monoclinic HfO2 [P21/c, monoclinic], Hf vacancy defect, net spin 0 μB at charge -2 and 1 μB at charge -3, in a metastable form at charge -2; HISS (remark: one charge is never the lowest (negative U); a lower electronic state was found; one vibration describes it poorly; such values missed their lab check); Huang–Rhys factor S for relaxation in charge state -2 from the geometry of charge state -3 63; ħω_eff, charge state q = -2, along the -2/-3 configuration coordinate 46 meV; Huang–Rhys factor S for relaxation in charge state -3 from the geometry of charge state -2 170; ħω_eff, charge state q = -3, along the -2/-3 configuration coordinate 28 meV
alpha-quartz SiO2, B replacing Si paired with an O vacancy defect, net spin 0 μB at charge +1 and 1 μB at charge 0, in a metastable form at charge 0; DD-r2SCAN (remark: one vibration describes it poorly; such values missed their lab check); Huang–Rhys factor S for relaxation in charge state +1 from the geometry of charge state 0 87; ħω_eff, charge state q = +1, along the +1/0 configuration coordinate 34 meV; ħω_eff, charge state q = 0, along the +1/0 configuration coordinate 17 meV; full width at half maximum of the emission band at 0 K for hole capture at charge 0 0.54 eV